Calculated properties

When Mn$_{2}$FeO$_{6}$ (P1, No. 1) is calculated with r²SCAN+U, the largest atomic moment is 3.84 μB, the magnetisation is 0.13 T and the lead of parallel spins over the best other order is -20 meV per magnetic atom.
We ran r²SCAN+rVV10 on BaFeO2(OH) (Ima2) and found that its largest atomic moment is 3.67 μB, its magnetisation is 0.00 T and its lead of parallel spins over the best other order is -321 meV per magnetic atom.